Relaxed structures from a DFT study of Si2N2O (Cmc21); sinoite structure, axes c < b < a, in tension along [010]

They can include metastable forms, forms that only their symmetry keeps from distorting, and reference structures, such as a clean host or a free molecule. Many lattices were held, and may come from another functional.

The crystal (Si2N2O), relaxed in r2SCAN with its tensile strain held at 1% and its other strains free:
{"group": "Cmc2_1", "cell": {"a": 8.86, "b": 5.553, "c": 4.85}, "sites": [["N", "8b", 0.2199, 0.1237, 0.8735], ["O", "4a", 0, 0.2063, 0.2697], ["Si", "8b", 0.1777, 0.1492, 0.2186]]}

The crystal (Si2N2O), relaxed in r2SCAN with its tensile strain held at 2.5% and its other strains free:
{"group": "Cmc2_1", "cell": {"a": 8.824, "b": 5.636, "c": 4.844}, "sites": [["N", "8b", 0.2223, 0.123, 0.8735], ["O", "4a", 0, 0.1987, 0.269], ["Si", "8b", 0.179, 0.147, 0.2189]]}

The crystal (Si2N2O), relaxed in r2SCAN with its tensile strain held at 5% and its other strains free:
{"group": "Cmc2_1", "cell": {"a": 8.764, "b": 5.773, "c": 4.829}, "sites": [["N", "8b", 0.226, 0.1224, 0.8731], ["O", "4a", 0, 0.1873, 0.2688], ["Si", "8b", 0.181, 0.1437, 0.2195]]}

The crystal (Si2N2O), relaxed in r2SCAN with its tensile strain held at 7.5% and its other strains free:
{"group": "Cmc2_1", "cell": {"a": 8.694, "b": 5.911, "c": 4.809}, "sites": [["N", "8b", 0.2289, 0.1222, 0.872], ["O", "4a", 0, 0.1782, 0.27], ["Si", "8b", 0.1828, 0.1412, 0.22]]}

The crystal (Si2N2O), relaxed in r2SCAN with its tensile strain held at 10% and its other strains free:
{"group": "Cmc2_1", "cell": {"a": 8.627, "b": 6.048, "c": 4.784}, "sites": [["N", "8b", 0.231, 0.1222, 0.8703], ["O", "4a", 0, 0.1716, 0.2726], ["Si", "8b", 0.1844, 0.1393, 0.2203]]}

The crystal (Si2N2O), relaxed in r2SCAN with its tensile strain held at 12.5% and its other strains free:
{"group": "Cmc2_1", "cell": {"a": 8.567, "b": 6.186, "c": 4.756}, "sites": [["N", "8b", 0.2324, 0.1224, 0.8684], ["O", "4a", 0, 0.1661, 0.2763], ["Si", "8b", 0.1857, 0.1375, 0.2205]]}

The crystal (Si2N2O), relaxed in r2SCAN with its tensile strain held at 15% and its other strains free:
{"group": "Cmc2_1", "cell": {"a": 8.51, "b": 6.323, "c": 4.726}, "sites": [["N", "8b", 0.2336, 0.1226, 0.8663], ["O", "4a", 0, 0.1613, 0.2805], ["Si", "8b", 0.1868, 0.136, 0.2205]]}

The crystal (Si2N2O), relaxed in r2SCAN with its tensile strain held at 17.5% and its other strains free:
{"group": "Cmc2_1", "cell": {"a": 8.449, "b": 6.461, "c": 4.694}, "sites": [["N", "8b", 0.2345, 0.123, 0.864], ["O", "4a", 0, 0.1577, 0.2853], ["Si", "8b", 0.1878, 0.135, 0.2204]]}

The crystal (Si2N2O), relaxed in r2SCAN with its tensile strain held at 20% and its other strains free:
{"group": "Cmc2_1", "cell": {"a": 8.39, "b": 6.598, "c": 4.661}, "sites": [["N", "8b", 0.2355, 0.1231, 0.8617], ["O", "4a", 0, 0.1543, 0.2902], ["Si", "8b", 0.1887, 0.1343, 0.2202]]}

The crystal (Si2N2O), relaxed in r2SCAN with its tensile strain held at 22.5% and its other strains free:
{"group": "Cmc2_1", "cell": {"a": 8.33, "b": 6.735, "c": 4.627}, "sites": [["N", "8b", 0.2367, 0.1236, 0.8596], ["O", "4a", 0, 0.1507, 0.2947], ["Si", "8b", 0.1896, 0.1336, 0.2201]]}

The crystal (Si2N2O), relaxed in r2SCAN with its tensile strain held at 25% and its other strains free:
{"group": "Cmc2_1", "cell": {"a": 8.281, "b": 6.873, "c": 4.591}, "sites": [["N", "8b", 0.2378, 0.1237, 0.8574], ["O", "4a", 0, 0.1473, 0.2997], ["Si", "8b", 0.1904, 0.1337, 0.2198]]}

The crystal (Si2N2O), relaxed in r2SCAN with its tensile strain held at 27.5% and its other strains free:
{"group": "Cmc2_1", "cell": {"a": 8.237, "b": 7.01, "c": 4.553}, "sites": [["N", "8b", 0.239, 0.1243, 0.8554], ["O", "4a", 0, 0.1437, 0.304], ["Si", "8b", 0.191, 0.1339, 0.2197]]}

The crystal (Si2N2O), relaxed in r2SCAN with its tensile strain held at 32.5% and its other strains free:
{"group": "Cmc2_1", "cell": {"a": 8.186, "b": 7.285, "c": 4.46}, "sites": [["N", "8b", 0.242, 0.1293, 0.8519], ["O", "4a", 0, 0.1348, 0.3101], ["Si", "8b", 0.1912, 0.1421, 0.22]]}

The crystal (Si2N2O), relaxed in r2SCAN with its tensile strain held at 31.25% and its other strains free:
{"group": "Cmc2_1", "cell": {"a": 8.179, "b": 7.217, "c": 4.489}, "sites": [["N", "8b", 0.2411, 0.1274, 0.8526], ["O", "4a", 0, 0.1375, 0.3099], ["Si", "8b", 0.1914, 0.1383, 0.2195]]}

The crystal (Si2N2O), relaxed in r2SCAN with its tensile strain held at 31.87% and its other strains free:
{"group": "Cmc2_1", "cell": {"a": 8.183, "b": 7.251, "c": 4.492}, "sites": [["N", "8b", 0.2417, 0.1288, 0.8534], ["O", "4a", 0, 0.1357, 0.3093], ["Si", "8b", 0.1912, 0.1407, 0.219]]}

The crystal (Si2N2O), relaxed in r2SCAN with its tensile strain held at 30% and its other strains free:
{"group": "Cmc2_1", "cell": {"a": 8.193, "b": 7.148, "c": 4.513}, "sites": [["N", "8b", 0.2403, 0.1261, 0.8535], ["O", "4a", 0, 0.1401, 0.308], ["Si", "8b", 0.1914, 0.136, 0.2195]]}

The crystal (Si2N2O), relaxed in PBEsol with its tensile strain held at 1% and its other strains free:
{"group": "Cmc2_1", "cell": {"a": 8.905, "b": 5.574, "c": 4.863}, "sites": [["N", "8b", 0.2198, 0.1236, 0.873], ["O", "4a", 0, 0.2073, 0.271], ["Si", "8b", 0.1775, 0.1494, 0.2185]]}

The crystal (Si2N2O), relaxed in PBEsol with its tensile strain held at 2.5% and its other strains free:
{"group": "Cmc2_1", "cell": {"a": 8.87, "b": 5.657, "c": 4.855}, "sites": [["N", "8b", 0.2223, 0.123, 0.8729], ["O", "4a", 0, 0.1997, 0.2705], ["Si", "8b", 0.1787, 0.1471, 0.2188]]}

The crystal (Si2N2O), relaxed in PBEsol with its tensile strain held at 5% and its other strains free:
{"group": "Cmc2_1", "cell": {"a": 8.807, "b": 5.795, "c": 4.838}, "sites": [["N", "8b", 0.2257, 0.1223, 0.8722], ["O", "4a", 0, 0.1888, 0.2708], ["Si", "8b", 0.1807, 0.1439, 0.2194]]}

The crystal (Si2N2O), relaxed in PBEsol with its tensile strain held at 7.5% and its other strains free:
{"group": "Cmc2_1", "cell": {"a": 8.74, "b": 5.933, "c": 4.815}, "sites": [["N", "8b", 0.2285, 0.122, 0.8709], ["O", "4a", 0, 0.1802, 0.2725], ["Si", "8b", 0.1825, 0.1414, 0.2199]]}

The crystal (Si2N2O), relaxed in PBEsol with its tensile strain held at 10% and its other strains free:
{"group": "Cmc2_1", "cell": {"a": 8.676, "b": 6.071, "c": 4.787}, "sites": [["N", "8b", 0.2304, 0.1222, 0.869], ["O", "4a", 0, 0.1732, 0.2755], ["Si", "8b", 0.184, 0.1391, 0.2202]]}

The crystal (Si2N2O), relaxed in PBEsol with its tensile strain held at 12.5% and its other strains free:
{"group": "Cmc2_1", "cell": {"a": 8.609, "b": 6.209, "c": 4.755}, "sites": [["N", "8b", 0.2317, 0.1226, 0.8666], ["O", "4a", 0, 0.1683, 0.2798], ["Si", "8b", 0.1853, 0.1376, 0.2205]]}

The crystal (Si2N2O), relaxed in PBEsol with its tensile strain held at 15% and its other strains free:
{"group": "Cmc2_1", "cell": {"a": 8.547, "b": 6.347, "c": 4.721}, "sites": [["N", "8b", 0.2328, 0.1227, 0.8643], ["O", "4a", 0, 0.164, 0.2843], ["Si", "8b", 0.1865, 0.1363, 0.2206]]}

The crystal (Si2N2O), relaxed in PBEsol with its tensile strain held at 17.5% and its other strains free:
{"group": "Cmc2_1", "cell": {"a": 8.488, "b": 6.485, "c": 4.685}, "sites": [["N", "8b", 0.2339, 0.123, 0.8617], ["O", "4a", 0, 0.1596, 0.2894], ["Si", "8b", 0.1875, 0.135, 0.2206]]}

The crystal (Si2N2O), relaxed in PBEsol with its tensile strain held at 20% and its other strains free:
{"group": "Cmc2_1", "cell": {"a": 8.427, "b": 6.623, "c": 4.647}, "sites": [["N", "8b", 0.2349, 0.123, 0.8591], ["O", "4a", 0, 0.1567, 0.2945], ["Si", "8b", 0.1884, 0.1343, 0.2206]]}

The crystal (Si2N2O), relaxed in PBEsol with its tensile strain held at 22.5% and its other strains free:
{"group": "Cmc2_1", "cell": {"a": 8.378, "b": 6.761, "c": 4.608}, "sites": [["N", "8b", 0.2359, 0.1238, 0.8566], ["O", "4a", 0, 0.1518, 0.2995], ["Si", "8b", 0.1893, 0.1331, 0.2207]]}

The crystal (Si2N2O), relaxed in PBEsol with its tensile strain held at 25% and its other strains free:
{"group": "Cmc2_1", "cell": {"a": 8.323, "b": 6.899, "c": 4.563}, "sites": [["N", "8b", 0.2368, 0.1239, 0.8539], ["O", "4a", 0, 0.1498, 0.3047], ["Si", "8b", 0.19, 0.1331, 0.2208]]}

The crystal (Si2N2O), relaxed in PBEsol with its tensile strain held at 27.5% and its other strains free:
{"group": "Cmc2_1", "cell": {"a": 8.275, "b": 7.037, "c": 4.514}, "sites": [["N", "8b", 0.2379, 0.1242, 0.8511], ["O", "4a", 0, 0.1467, 0.3096], ["Si", "8b", 0.1906, 0.1333, 0.2211]]}

The crystal (Si2N2O), relaxed in PBEsol with its tensile strain held at 32.5% and its other strains free:
{"group": "Cmc2_1", "cell": {"a": 8.223, "b": 7.313, "c": 4.374}, "sites": [["N", "8b", 0.2401, 0.1266, 0.8441], ["O", "4a", 0, 0.1403, 0.3192], ["Si", "8b", 0.1912, 0.1366, 0.2233]]}

The crystal (Si2N2O), relaxed in PBEsol with its tensile strain held at 30% and its other strains free:
{"group": "Cmc2_1", "cell": {"a": 8.239, "b": 7.175, "c": 4.456}, "sites": [["N", "8b", 0.2394, 0.1254, 0.8482], ["O", "4a", 0, 0.1426, 0.3142], ["Si", "8b", 0.1912, 0.1348, 0.2217]]}

The crystal (Si2N2O), relaxed in RPBE with its tensile strain held at 1% and its other strains free:
{"group": "Cmc2_1", "cell": {"a": 8.98, "b": 5.63, "c": 4.917}, "sites": [["N", "8b", 0.2215, 0.1229, 0.8748], ["O", "4a", 0, 0.2039, 0.2668], ["Si", "8b", 0.178, 0.1486, 0.2188]]}

The crystal (Si2N2O), relaxed in RPBE with its tensile strain held at 2.5% and its other strains free:
{"group": "Cmc2_1", "cell": {"a": 8.943, "b": 5.713, "c": 4.909}, "sites": [["N", "8b", 0.2237, 0.1223, 0.8746], ["O", "4a", 0, 0.1973, 0.2666], ["Si", "8b", 0.1792, 0.1466, 0.2191]]}

The crystal (Si2N2O), relaxed in RPBE with its tensile strain held at 5% and its other strains free:
{"group": "Cmc2_1", "cell": {"a": 8.88, "b": 5.853, "c": 4.892}, "sites": [["N", "8b", 0.2269, 0.1218, 0.8738], ["O", "4a", 0, 0.1874, 0.2671], ["Si", "8b", 0.1811, 0.1436, 0.2196]]}

The crystal (Si2N2O), relaxed in RPBE with its tensile strain held at 7.5% and its other strains free:
{"group": "Cmc2_1", "cell": {"a": 8.813, "b": 5.992, "c": 4.871}, "sites": [["N", "8b", 0.2293, 0.1219, 0.8725], ["O", "4a", 0, 0.1792, 0.2689], ["Si", "8b", 0.1827, 0.1412, 0.22]]}

The crystal (Si2N2O), relaxed in RPBE with its tensile strain held at 10% and its other strains free:
{"group": "Cmc2_1", "cell": {"a": 8.753, "b": 6.131, "c": 4.847}, "sites": [["N", "8b", 0.2313, 0.122, 0.871], ["O", "4a", 0, 0.1722, 0.2714], ["Si", "8b", 0.1842, 0.139, 0.2203]]}

The crystal (Si2N2O), relaxed in RPBE with its tensile strain held at 12.5% and its other strains free:
{"group": "Cmc2_1", "cell": {"a": 8.693, "b": 6.271, "c": 4.818}, "sites": [["N", "8b", 0.2325, 0.1223, 0.869], ["O", "4a", 0, 0.1676, 0.2753], ["Si", "8b", 0.1854, 0.1376, 0.2203]]}

The crystal (Si2N2O), relaxed in RPBE with its tensile strain held at 15% and its other strains free:
{"group": "Cmc2_1", "cell": {"a": 8.634, "b": 6.41, "c": 4.788}, "sites": [["N", "8b", 0.2337, 0.122, 0.867], ["O", "4a", 0, 0.1643, 0.2796], ["Si", "8b", 0.1864, 0.1367, 0.2202]]}

The crystal (Si2N2O), relaxed in RPBE with its tensile strain held at 17.5% and its other strains free:
{"group": "Cmc2_1", "cell": {"a": 8.581, "b": 6.549, "c": 4.759}, "sites": [["N", "8b", 0.2351, 0.122, 0.8653], ["O", "4a", 0, 0.1593, 0.2833], ["Si", "8b", 0.1874, 0.1356, 0.2201]]}

The crystal (Si2N2O), relaxed in RPBE with its tensile strain held at 20% and its other strains free:
{"group": "Cmc2_1", "cell": {"a": 8.526, "b": 6.689, "c": 4.727}, "sites": [["N", "8b", 0.2359, 0.1224, 0.8631], ["O", "4a", 0, 0.1564, 0.2882], ["Si", "8b", 0.1882, 0.1349, 0.2198]]}

The crystal (Si2N2O), relaxed in RPBE with its tensile strain held at 22.5% and its other strains free:
{"group": "Cmc2_1", "cell": {"a": 8.479, "b": 6.828, "c": 4.694}, "sites": [["N", "8b", 0.2366, 0.1234, 0.8609], ["O", "4a", 0, 0.1528, 0.2931], ["Si", "8b", 0.1889, 0.134, 0.2196]]}

The crystal (Si2N2O), relaxed in RPBE with its tensile strain held at 25% and its other strains free:
{"group": "Cmc2_1", "cell": {"a": 8.429, "b": 6.967, "c": 4.66}, "sites": [["N", "8b", 0.2375, 0.1234, 0.8591], ["O", "4a", 0, 0.1509, 0.2973], ["Si", "8b", 0.1895, 0.1344, 0.2193]]}

The crystal (Si2N2O), relaxed in RPBE with its tensile strain held at 30% and its other strains free:
{"group": "Cmc2_1", "cell": {"a": 8.381, "b": 7.246, "c": 4.584}, "sites": [["N", "8b", 0.2403, 0.1276, 0.8559], ["O", "4a", 0, 0.1407, 0.3043], ["Si", "8b", 0.1902, 0.1393, 0.2189]]}

The crystal (Si2N2O), relaxed in RPBE with its tensile strain held at 32.5% and its other strains free:
{"group": "Cmc2_1", "cell": {"a": 8.496, "b": 7.385, "c": 4.681}, "sites": [["N", "8b", 0.2404, 0.1364, 0.8664], ["O", "4a", 0, 0.1363, 0.2945], ["Si", "8b", 0.1861, 0.1605, 0.2133]]}

The crystal (Si2N2O), relaxed in RPBE with its tensile strain held at 27.5% and its other strains free:
{"group": "Cmc2_1", "cell": {"a": 8.394, "b": 7.107, "c": 4.626}, "sites": [["N", "8b", 0.2389, 0.1251, 0.8574], ["O", "4a", 0, 0.1457, 0.3015], ["Si", "8b", 0.19, 0.1359, 0.2189]]}
